[DFT-PBEsol] SrZrO3 (Pnma), P substituting for O (site 2 of 2), 1 in 24: net spin moment of the cell = 1 μB, largest spin moment on one atom = 0.442 μB
[LC-ωPBE] NiNbO4 (I4_1md, #109), neutral O vacancy defect (next to 1 Nb and 2 Ni), 36-atom cell: net spin moment of the cell = 8 μB
[DFT-PBEsol] geikielite (magnesium titanium trioxide), Cu substituting for Ti, 7.14% Cu: net spin moment of the cell = 1 μB, largest spin moment on one atom = 0.428 μB
[DFT-r2SCAN] scheelite-type zirconium orthogermanate, vanadium substituting for Zr, 1 in 8: net spin moment of the cell = 1 μB, largest spin moment on one atom = 0.977 μB
[optB88-vdW] iron(III) oxide bromide (P2/c, #13), neutral Br vacancy defect, 24-atom cell (remark: doubtful): net spin moment of the cell = 0.015 μB, largest spin moment on one atom = 3.672 μB
[DFT-r2SCAN] HfCrRuAl (F-43m), neutral Ru vacancy, 32-atom cell: net spin moment of the cell = 26 μB, largest spin moment on one atom = 3.384 μB
[DFT (LDA)] ordered In0.8Ga0.2N (I-4, #82), Si substituting for N (next to 4 In), 1 in 15: net spin moment of the cell = 0.998 μB, largest spin moment on one atom = 0.372 μB
[DFT (LDA)] CdZn5S5Se (Cm, #8), As substituting for S (site 1 of 5), 1 in 15 (remark: doubtful: the moment doesn't fit the electron count, so bands are partly filled on this k-mesh): net spin moment of the cell = 0.723 μB, largest spin moment on one atom = 0.318 μB